r²SCAN predicts that Ga6Al in P4/mmm has a resistivity × MFP, worst axis of 9.28 ×10⁻¹⁶ Ω m².
r2SCAN+rVV10 predicts that SrGeSe3 in P21/c has a mean Sr Bader volume of 20.5 Å^3, a mean Ge Bader volume of 15.5 Å^3 and a mean Se Bader volume of 32.9 Å^3.